Task: estimate the PBEsol result for the (112̄0) surface plane of TaScC₂ (space group R3̄m, #166) (film thickness 7.9 Å).
Answer: mean density of states in a window of roughly ±0.2 eV centred on E_F 0.349 states/eV per atom

Task: estimate the optB86b-vdW result for Hf₃Se₅Te (space group Cm, #8) (remark: doubtful).
Answer: mean density of states in a window of roughly ±0.2 eV centred on E_F 0.100 states/eV per atom

Q: What does rev-vdW-DF2 give for a two-dimensional structure of tetragonal FeTe (3-layer stack)?
A: The mean density of states in a window of roughly ±0.2 eV centred on E_F is 0.685 states/eV per atom, the spin polarisation in the vicinity of the Fermi level is 13.00 % and the highest spin moment of any atom is 2.014 μ_B.

Task: estimate the LDA result for IrZr₂ (space group I4/mcm, #140).
Answer: mean density of states in a window of roughly ±0.2 eV centred on E_F 1.182 states/eV per atom